{"compound": "ScNi3", "space_group": "P-4m2", "system": "(100) facet", "method": "r2SCAN", "surface energy [J/m²]": 2.05}
{"compound": "LiGdGeSiN4", "space_group": "I-4", "system": "(100) facet", "method": "r2SCAN", "surface energy [J/m²]": 2.04}
{"compound": "HfPd", "space_group": "Cmcm", "system": "(010) facet", "method": "r2SCAN", "surface energy [J/m²]": 1.72}
{"compound": "SrSmCuS3", "space_group": "Pnma", "system": "(012) facet", "method": "r2SCAN", "surface energy [J/m²]": 0.69}
{"compound": "hexagonal MnPtGa", "space_group": "P63/mmc", "system": "(11-24) surface", "method": "r2SCAN", "surface energy [J/m²]": 1.37}
{"compound": "MgP2O6", "space_group": "C2/c", "system": "(11-2) facet", "method": "r2SCAN", "remark": "may be polar", "surface energy [J/m²]": 0.99}
{"compound": "Sr4Ga2HfWO12", "space_group": "P4/m", "system": "(112) facet", "method": "r2SCAN", "surface energy [J/m²]": 1.51}
{"compound": "Cd23PtSe24", "space_group": "Cm", "system": "(110) facet", "method": "r2SCAN", "surface energy [J/m²]": 0.35}
{"compound": "Co5Pt4Ga3", "space_group": "C2/m", "system": "(221) facet", "method": "r2SCAN", "surface energy [J/m²]": 1.47}
{"compound": "Zr4PbC3", "space_group": "P63/mmc", "system": "(0001) surface", "method": "r2SCAN", "surface energy [J/m²]": 1.59}
{"compound": "CrNbO4", "space_group": "Pbcn", "system": "(001) surface", "method": "r2SCAN", "surface energy [J/m²]": 1.20}
{"compound": "Co24Al5", "space_group": "I-43m", "system": "(110) surface", "method": "r2SCAN", "surface energy [J/m²]": 2.21}
{"compound": "BeAl2GeN4", "space_group": "I-42m", "system": "(110) surface", "method": "r2SCAN", "surface energy [J/m²]": 2.41}
{"compound": "ordered In0.5Ga0.5As", "space_group": "Pca2_1", "system": "(110) facet", "method": "r2SCAN+rVV10", "surface energy [J/m²]": 0.75}
{"compound": "Ni2Ga2Al", "space_group": "P-3m1", "system": "(11-20) surface, no spin", "method": "PBEsol", "surface energy [J/m²]": 1.62}
{"compound": "BaLa2ZnO5", "space_group": "I4/mcm", "system": "(102) facet", "method": "r2SCAN", "surface energy [J/m²]": 0.97}